Br substituting for Se in CdZnSSe [#156] (1 in 9) was studied in DFT-PBE (remark: doubtful: it includes the strain energy of another functional's geometry), where its substitution energy E_sub equals 0.5 eV.
Within DFT-PBEsol, As substituting for O (site 2 of 3) in TiSi3O8 [#71] (1 in 24) is found to have a substitution energy E_sub of 9.6 eV.
F substituting for O in sodium sulphate-V (1 in 16) was studied in DFT-r2SCAN, where its substitution energy E_sub equals 1.0 eV.
Within DFT-PBEsol, P substituting for As in tantalum arsenide [#109] (1 in 18) is found to have a substitution energy E_sub of -0.8 eV.
Within DFT-r2SCAN, Pb substituting for Sc in ScIn2AlO6 [#146] (1 in 4) (remark: doubtful: it includes the strain energy of another functional's geometry) is found to have a substitution energy E_sub of 7.9 eV.
Within MACE-MPA-0 (machine-learned potential), Ti substituting for La in Ba2LaNbO6 [C2/m] (1 in 4) is found to have a substitution energy E_sub of 0.1 eV.
Within PET-OMat-S (machine-learned potential), Si substituting for Ga (6-fold site) in Mg2Ga3AlO8 [Imm2] (1 in 6) is found to have a substitution energy E_sub of 0.1 eV.
Within DFT-PBEsol, Sc substituting for Ti in ordered Zr0.5Ti0.5O2 [#119] (under -1% of biaxial strain in the (001) plane, 1 in 5) is found to have a substitution energy E_sub of 1.4 eV.
Zn substituting for Li (3-fold site) in LiCaSn [#187] (1 in 12) was studied in PET-OMat-S (machine-learned potential), where its substitution energy E_sub equals 0.0 eV.
As substituting for Se (next to 3 Mo) in SnMoSe4 [P-6m2] (1 in 16) was studied in DFT (LDA), where its substitution energy E_sub equals 0.9 eV.
Se substituting for B in CrB-type NbB [Cmcm] (1 in 14) was studied in DFT-PBE (remark: doubtful: it includes the strain energy of another functional's geometry), where its substitution energy E_sub equals 3.9 eV.
Within PBEsol+D3(BJ), As substituting for Se in ordered SnS1.5Se0.5 [#156] (1 in 4) (remark: doubtful: it includes the strain energy of another functional's geometry) is found to have a substitution energy E_sub of 1.6 eV.
Vanadium substituting for Si (site 3 of 3) in Sn2Si3CGe4 [#44] (1 in 9) was studied in DFT-PBE, where its substitution energy E_sub equals 1.8 eV.
In substituting for Ge in ordered Ge0.25Si0.75 [#115] (1 in 8) was studied in PET-MAD-S 1.6 (machine-learned potential), where its substitution energy E_sub equals 1.0 eV.
Ti substituting for Sb in a sheet of Bi4Sb2Te9 (1 in 4) was studied in DFT-PBEsol, where its substitution energy E_sub equals -0.9 eV.
Zn substituting for Al in CsCl-type IrAl (1 in 16) was studied in DFT-PBEsol, where its substitution energy E_sub equals 0.9 eV.
Within PBE+D3(BJ), Y substituting for Hf (site 4 of 5) in Hf5S6Se4 [P3m1] (1 in 15) is found to have a substitution energy E_sub of 0.2 eV.
Within rev-vdW-DF2, Sc substituting for Zr in ZrNbS3Te [#156] (1 in 4) (remark: doubtful: it includes the strain energy of another functional's geometry) is found to have a substitution energy E_sub of -0.4 eV.
Within DFT-PBEsol, Zn substituting for Mg in MgHf2N3I [P4/mmm] (1 in 4) (remark: doubtful: it includes the strain energy of another functional's geometry) is found to have a substitution energy E_sub of 2.0 eV.
Ga substituting for Sn in ordered Sn0.25Si0.25Ge0.5 [#115] (1 in 8) was studied in DFT (LDA) (remark: doubtful), where its substitution energy E_sub equals -0.2 eV.
Co substituting for Al (6-fold site) in Al4GeO8 [#12] (1 in 8) was studied in DFT-PBE (remark: doubtful: it includes the strain energy of another functional's geometry), where its substitution energy E_sub equals 5.4 eV.
As substituting for S in tetragonal palladium(II) sulfide (1 in 16) was studied in PET-OMat-S (machine-learned potential), where its substitution energy E_sub equals 0.9 eV.
B substituting for C (site 4 of 5) in 15R-SiC [R3m] (1 in 20) was studied in DFT-PBE (remark: doubtful: it includes the strain energy of another functional's geometry), where its substitution energy E_sub equals 2.0 eV.
Within DFT-PBEsol, O substituting for Ge in ordered Si0.5Ge0.5 [#166] (1 in 14) (remark: doubtful) is found to have a substitution energy E_sub of -1.1 eV.